Computed values

GaO in P63mc was studied in DFT-r2SCAN, where its density of states within about 0.2 eV of the Fermi level equals 0.348 states/eV per atom, its mean Fermi velocity equals 5.496 10⁵ m/s and its energy relative to the Immm structure equals 634.5 meV/atom. YInGaAlAs4 in Pm, No. 6 was studied in PET-OMAD-S (machine-learned potential), where its lowest optical phonon at the zone centre (negative if imaginary) equals 17.60 cm⁻¹. Within DD-RSH-CAM, 8H-zinc monosulfide (6 GPa) is found to have a computed band gap of 4.43 eV. In experiments on ZnS (8H, P63mc) at ambient pressure, the band gap is 3.83 eV. KCdP in P63/mmc, No. 194 was studied in DFT (LDA), where its formation energy equals -0.38 eV per atom. Within HISS, Ag2HgGeSe3Te in Cm, No. 8 is found to have a volume of 27.7 Å³ per atom. Within DFT-r2SCAN, LaO2 in Amm2, No. 38 (remark: without LO-TO splitting) is found to have a highest zone-center phonon frequency of 843 cm⁻¹. Within SevenNet-0 (machine-learned potential), ordered PbSi0.25Ge0.75 in P3m1, No. 156 (-1.5% (10-10) biaxial strain) (remark: without LO-TO splitting) is found to have a highest zone-center phonon frequency of 288 cm⁻¹. Cd4Zn2SSe5 in P3m1, No. 156 was studied in PET-OMat-S (machine-learned potential), where its elastic constant C44 equals 15.90 GPa, its Poisson's ratio (Hill average) equals 0.336, its longitudinal speed of sound in a polycrystal equals 3.754 km/s, its transverse speed of sound in a polycrystal equals 1.865 km/s and its elastic Debye temperature equals 207.3 K.